Computed values

ZrRhPdAu [#47], neutral Au-on-Pd antisite defect, 32-atom simulation cell, with respect to the elemental phases by HSE06 (remark: doubtful: it includes the strain energy of another functional's geometry) → ΔE$_f$ 1.49 eV
MnSn [P6/mmm], (10-11) surface, 7.4 Å film by HSE06 → workfunction 4.30 eV
Ni$_2$Al$_2$Se$_5$ [#164] by LDA (remark: not the ground state; doubtful) → density of states N(E) averaged over approximately E$_F$ ± 0.2 eV 0.396 states/eV per atom
AgCoF$_4$ [#65] by TASK (remark: not the ground state; doubtful) → hole effective mass m$_h$* harmonically averaged over directions 2.101 m0
rock-salt strontium monosulfide(110) surface [#225], film thickness 8.4 Å by PBEsol → calculated lowest direct bandgap 2.291 eV [measured: bulk SrS (NaCl type, Fm-3m): smallest direct gap = 4.83 eV (single crystal, 2 K, direct gap at X point)]
LaZn$_5$Ga$_2$ [#71], Ga-site Al, on 1 of 8 sublattice sites by r²SCAN+D3(BJ)-ATM → density of states N(E) averaged over approximately E$_F$ ± 0.4 eV 0.267 states/eV per atom
MnGa$_2$O$_4$ (manganese gallium oxide) [#12], (010) facet, film thickness 6.0 Å by r²SCAN (remark: not the ground state) → ionization potential (IP) 4.69 eV
Sn$_2$NiF$_6$(10-10) surface [#147], film thickness 20.3 Å by HSE03 → ionization potential (IP) 6.93 eV